Computed values

crystal	symmetry	functional	mean atomic volume [Å³/atom]
Cl4 Cs1 H2 Rb1	I422	MACE-MPA-0 (machine-learned potential)	29.2